compound, space group, functional, average imaginary part of the interband relative permittivity (800–2500 nm)
Pd2PtAg6, C2/m, r2SCAN meta-GGA, 28
MgRhGa4, Pmma, r2SCAN meta-GGA, 30
Mg2Pd4Zn3, C2/m, r2SCAN meta-GGA, 26
TaNb2Tc3, P4/mmm, r2SCAN meta-GGA, 16
CuBaAs2, #42, r2SCAN meta-GGA, 11
Ga2Pd5, #62, r2SCAN meta-GGA, 51
La2RhIrIn4, Amm2, r2SCAN meta-GGA, 25
Mn2SrC2, #139, r2SCAN meta-GGA, 13
HgRu4Sc5, #123, r2SCAN meta-GGA, 18
YMg2, Fd-3m, r2SCAN meta-GGA, 37
Ba2NiP2, C2/m, r²SCAN+rVV10, 12
Zr2GeAs3, P-4m2, r2SCAN meta-GGA, 24
Sr2Ag4SnSb3, P-4m2, r²SCAN+rVV10, 21
Pd3Zn, P63/mmc, r2SCAN meta-GGA, 38
Sc2RhAl3, R-3m, r2SCAN meta-GGA, 38
Co2CaBP, #107, r2SCAN meta-GGA, 19
Pt2Cu5Zn, Pbam, r2SCAN meta-GGA, 37
Zr3Ir2PtZn3, P-62m, r2SCAN meta-GGA, 41
La4Cu3Sb8, I-42m, r²SCAN+rVV10, 15
SrAgInSn2, I-4m2, r2SCAN meta-GGA, 28
HfMgY2N, #123, r2SCAN meta-GGA, 14
AlRe3Sc2, #194, r2SCAN meta-GGA, 31
NdPdGe2, Cmcm, r2SCAN meta-GGA, 32
Zn8Ta, #139, r2SCAN meta-GGA, 33
Ni3Th7, #186, r2SCAN meta-GGA, 87
Sc3TaCo4, Pmmm, r2SCAN meta-GGA, 19
RuSn2, I4/mcm, r2SCAN meta-GGA, 28
Ir5BeGa4, P4/mmm, r2SCAN meta-GGA, 20
Pt12Mg3Si, #123, r2SCAN meta-GGA, 39
RhW4V5, #123, r2SCAN meta-GGA, 65
ZnPt6Hf, #123, r2SCAN meta-GGA, 31
BaCaPd8B2, P6/mmm, r2SCAN meta-GGA, 36